DFT results

Q: What does r²SCAN give for LaTiO₂N (P2₁)?
A: The density-of-states mass of conduction electrons is 2.2 m_e, the CB effective density of states at 300 K is 8.4e+19 cm⁻³, the CB1–CB2 separation is 0.14 eV, the hole effective mass m_p* is 1.3 m_e, the density of states effective mass of holes is 2.9 m_e and the effective valence band density of states (300 K) is 1.2e+20 cm⁻³.